First-principles data

| crystal | system | theory | remark | result |
|---|---|---|---|---|
| oxygen vacancy close to the Si(001)–SiO₂ interface in structural model 3 | d = 5.6 Å from interface 1 into a-SiO₂, local coordination 2 × Si | TASK | one site in one model; one charge is only metastable; not converged with the cell's size; the same calculation in HSE06 missed its lab check | energy of the +2/+1 charge transition level above the valence-band maximum of silicon -0.50 eV; energy of the +1/0 charge transition level above the valence-band maximum of silicon -2.72 eV |
| H interstitial near the interfaces of a HfO₂/SiO₂/Si(001) gate stack | amorphous SiO₂ side, 0.2 Å from Si/SiO₂ interface 1 at the upper Si(001) face, +1 charge state bonded to 2 Si, -1 state to 1 Si | TASK | one site in one model; a metastable level in HSE06; its depth differs with its charge; the same calculation in HSE06 missed its lab check | energy of the +1/0 charge transition level above the valence-band maximum of silicon 0.78 eV |
| H_i close to the Si(001)–Si₃N₄ boundary | 0.5 Å on the Si side of interface 1, coordinated by 1 N at charge +1 and by 1 Si at charge -1 | HSE06 | one site in one model; one charge is only metastable; the H stays a proton, with its electrons on the stack's own atoms; its depth differs with its charge; this method missed its lab check | energy of the +1/0 charge transition level above the valence-band maximum of silicon 1.19 eV; E_c − E(+1/0), Si -0.06 eV; E_t − E_v (+1/0), a-Si₃N₄ 2.70 eV; E_C − E_t (+1/0, a-Si₃N₄) 1.75 eV |
| an O vacancy near the interface of Si4O5N2 on Si(001) | 2.8 Å into the amorphous Si4O5N2 from interface 1, at a site bonded to 2 Si | HISS | one site in one model; one charge is only metastable; includes a wider rearrangement of the stack; not converged with the cell's size; the same calculation in HSE06 missed its lab check | energy of the +2/0 charge transition level above the valence-band maximum of silicon -0.38 eV; energy of the +1/0 charge transition level above the valence-band maximum of silicon -0.57 eV |
| Si vacancy near the heterointerface of Si₀.₇₅Ge₀.₂₅ coherently grown on Si(001) | site with 4 bonded Si neighbours, 7.5 Å into Si from interface 1 | HSE06 | one site in one model; this method missed its lab check | energy of the -1/-2 charge transition level above the valence-band maximum of silicon 0.88 eV; E_c − E(-1/-2), Si 0.25 eV |
| Si dangling bond (backed by two Si and one O) with P in place of the Si near the interface of HfO2 on Si(001) | at a depth of 0.5 Å in Si, measured from interface 1 between its upper (001) face and HfO₂ | TASK | one site in one model; the same calculation in HSE06 missed its lab check | energy of the 0/-2 charge transition level above the valence-band maximum of silicon 0.66 eV |
| silicon dangling bond with three silicon back bonds near the interface of Hf₀.₅Zr₀.₅O₂ on SiO₂/Si(001) | at a depth of 0.6 Å in Si, measured from interface 1 between its upper (001) face and SiO₂ | HISS | one site in one model; the same calculation in HSE06 failed its lab check | energy of the +1/0 charge transition level above the valence-band maximum of silicon 0.06 eV; energy of the 0/-1 charge transition level above the valence-band maximum of silicon 1.16 eV |